Computed values

compound & space group & case & theory & remark & result \\
\hline
HfZrO4 & Pc & Sb on Hf's site, net spin 1 μB at charge 0 and 0 μB at charge -1 & DFT-r2SCAN & one charge is never the lowest (negative U); such energies were too low in their lab check & classical (Franck-Condon) emission energy for radiative electron capture at charge 0 1.16 eV; vertical photoionisation energy for electron release from charge state -1 3.26 eV \\
polar orthorhombic HfO$_{2}$ & #29 & W replacing Hf, M$_{tot}$ = 0 μ_B at q = +2, M$_{tot}$ = 1 μ_B at q = +1 & HISS & such values missed their lab check & classical (Franck-Condon) emission energy for radiative electron capture at charge +2 2.55 eV; vertical photoionisation energy for electron release from charge state +1 4.68 eV; vertical optical emission energy, defect to valence band, charge +1 before capture 2.29 eV; E$_{abs}$ for hole photoemission to the valence band from q = +2 (vertical) 4.42 eV \\
α-quartz SiO$_{2}$ & #154 & H interstitial complexed with C replacing Si, net magnetization 1 μB (q = 0), 0 μB (q = -1), metastable geometry for q = 0 & HISS & one charge is never the lowest (negative U); such values missed their lab check & classical (Franck-Condon) emission energy for radiative electron capture at charge 0 0.41 eV; vertical photoionisation energy for electron release from charge state -1 6.17 eV; vertical optical emission energy, defect to valence band, charge -1 before capture 2.80 eV; E$_{abs}$ for hole photoemission to the valence band from q = 0 (vertical) 8.57 eV \\
β-Ga$_{2}$O$_{3}$ & - & H interstitial complexed with C replacing O, at the O site with 3 Ga neighbors (average distance 1.91 Å), spin moment 0 μB in the +3 charge state and 1 μB in the +2 charge state, with the +3 charge state in a metastable structure & HISS & it has rearranged away from the named sites; one charge is never the lowest (negative U); the host also self-traps holes; such values missed their lab check & vertical optical emission energy, defect to valence band, charge +2 before capture 0.80 eV; E$_{abs}$ for hole photoemission to the valence band from q = +3 (vertical) 4.16 eV \\
wurtzite AlN & - & Li replacing Al, M$_{tot}$ = 1 μ_B at q = -1, M$_{tot}$ = 0 μ_B at q = -2 & DFT-HSE06 & such energies were too low in their lab check & classical (Franck-Condon) emission energy for radiative electron capture at charge -1 2.91 eV; vertical photoionisation energy for electron release from charge state -2 4.53 eV; vertical optical emission energy, defect to valence band, charge -2 before capture 1.07 eV; E$_{abs}$ for hole photoemission to the valence band from q = -1 (vertical) 2.69 eV \\
alpha-GaN & - & missing Ga atom complexed with Zn replacing Ga, net magnetization 2 μB (q = 0), 3 μB (q = -1), metastable geometry for q = 0 & DD-r2SCAN & the same atoms are lower as another defect; may be a broken-symmetry spin state; the spin is unsure; such values missed their lab check & classical (Franck-Condon) emission energy for radiative electron capture at charge 0 1.83 eV; vertical photoionisation energy for electron release from charge state -1 2.90 eV; vertical optical emission energy, defect to valence band, charge -1 before capture 0.79 eV; E$_{abs}$ for hole photoemission to the valence band from q = 0 (vertical) 1.86 eV \\
alpha-Al$_{2}$O$_{3}$ & - & oxygen divacancy, M$_{tot}$ = 1 μ_B at q = +3, M$_{tot}$ = 0 μ_B at q = +2 & HISS & one charge is never the lowest (negative U); a lower electronic state was found; the pair isn't bound at some charges; such values missed their lab check & classical (Franck-Condon) emission energy for radiative electron capture at charge +3 4.56 eV; vertical photoionisation energy for electron release from charge state +2 7.50 eV; vertical optical emission energy, defect to valence band, charge +2 before capture 1.94 eV; E$_{abs}$ for hole photoemission to the valence band from q = +3 (vertical) 4.89 eV \\
diamond cubic Si & Fd-3m & N on Si's site next to Sn on Si's site, net spin 0 μB at charge +1 and 1 μB at charge 0 & DFT-r2SCAN & such energies were too low in their lab check & classical (Franck-Condon) emission energy for radiative electron capture at charge +1 0.27 eV; vertical photoionisation energy for electron release from charge state 0 0.63 eV; vertical optical emission energy, defect to valence band, charge 0 before capture 0.15 eV; E$_{abs}$ for hole photoemission to the valence band from q = +1 (vertical) 0.50 eV \\